Computed values

Calculations on a neutral hafnium vacancy defect (Vac_Hf) (site 3 of 3) in a sheet of ordered HfS0.5Se1.5 (36-atom cell) with HSE12 yield a calculated widest gap near the Fermi level of 0.775 eV, a net spin moment of the cell of 4 μB and a largest spin moment on one atom of 0.487 μB.

With OFR2, we obtain for NbIr2Rh [P4/mmm] (remark: doubtful: it includes the strain energy of another functional's geometry) an energy of formation of -0.62 eV per atom.

With r2SCAN, we obtain for Sc3AlO [Pmmm] an elastic Debye temperature of 480.5 K.

With vdW-DF-cx, we obtain for the (1 1 1) face of Ti6In2N [Fm-3m] (19.1 Å film) (remark: doubtful: it includes the strain energy of another functional's geometry) a surface energy of 2.08 J/m².

Calculations on a neutral germanium vacancy defect (Vac_Ge) (site 5 of 5) in ordered Sn0.1Ge0.9 [Imm2] (30-atom cell, Ge-rich) with HSE06 (remark: doubtful: it includes the strain energy of another functional's geometry) yield a defect formation energy of 3.21 eV.

When bulk Si (diamond, Fd-3m) is measured, the band gap is 1.17 eV. Calculations on the (110) surface of Si [P21/m] (9.7 Å film, hydrogen-capped) with HSE06 yield a calculated band gap of 1.70 eV.

Calculations on the (0 1 0) face of Zr2Ti2C3 [C2/m] (8.1 Å film) with PBEsol yield a density of states within about 0.2 eV of the Fermi level of 0.687 states/eV per atom.

Calculations on a mercury atom occupying a gallium lattice site (Hg_Ga) (site 2 of 6) in a sheet of Ga6Te5Se (1 in 18) with r2SCAN yield a net spin moment of the cell of 1 μB and a largest spin moment on one atom of 0.127 μB.

Calculations on a molybdenum atom occupying a vanadium lattice site (Mo_V) in CsVCl6 [F-43m] (1 in 4) with r2SCAN yield a net spin moment of the cell of 1 μB and a largest spin moment on one atom of 0.647 μB.

Calculations on a tin atom occupying a gallium lattice site (Sn_Ga) in Ti3GaCN [P-3m1] (1 in 8) with PBEsol yield a substitution energy of 0.02 eV.

With PBEsol, we obtain for AgTaS3 [Cmcm] a density of states within about 0.4 eV of the Fermi level of 0.076 states/eV per atom.

Calculations on Ir4Rh6NiPt3 [P1] with r2SCAN yield a volume of 14.0 Å³ per atom.

Calculations on a neutral aluminum vacancy defect (Vac_Al) in Na2H4AlO4Cl [P4/nmm] (48-atom cell) with LDA yield a net spin moment of the cell of 1 μB and a largest spin moment on one atom of 0.495 μB.

With rVV10, we obtain for an aluminum atom occupying a tin lattice site (Al_Sn) in ordered Sn0.5Ge0.5O [P4/nmm] (1 in 8) (remark: doubtful: the moment doesn't fit the electron count, so bands are partly filled on this k-mesh) a calculated widest gap near the Fermi level of 0.861 eV and a calculated gap between filled and empty levels of 0.000 eV.

Calculations on BaAlP2O8 [P-3m1] with r2SCAN yield an energy of formation of -2.74 eV per atom.

With PET-OMat-S (machine-learned potential), we obtain for a niobium atom occupying a tantalum lattice site (Nb_Ta) (next to 8 Co and 4 Ru) in Ta2Ru3Co3 [P-4m2] (1 in 8) a substitution energy of 0.33 eV.